{"formula": "ordered In₀.₂₅Ga₀.₇₅Se", "case": "sheet", "xc": "DFT (r2SCAN)", "calculated widest gap near the Fermi level [eV]": 2.184, "calculated gap between filled and empty levels [eV]": 2.184}
{"formula": "ordered FeGe₀.₅Si₀.₅", "sg": "P4/mmm", "case": "(110) face, 3.9 Å thick", "xc": "hybrid DFT (HSE06)", "remark": "doubtful", "work function [eV]": 4.58}